* rhombohedral La1 O6 Sr2 Ta1 [R3̄, no. 148]: MACE-MPA-0 (machine-learned potential) (remark: without LO-TO splitting) highest-frequency Γ mode without LO–TO splitting 729 cm⁻¹
* monoclinic Au2 Cd1 Ge1 S3 Se1 [Cm, no. 8]: GGA-PBEsol (remark: without LO-TO splitting) highest-frequency Γ mode without LO–TO splitting 361 cm⁻¹
* Sn2Ge2Pb3 [R3m]: PET-OMAD-S (machine-learned potential) (remark: without LO-TO splitting) highest-frequency Γ mode without LO–TO splitting 224 cm⁻¹
* Ag2BiSbO4 [C2], on the lattice of K2BiSbO4: GGA-PBEsol (remark: without LO-TO splitting) highest-frequency Γ mode without LO–TO splitting 613 cm⁻¹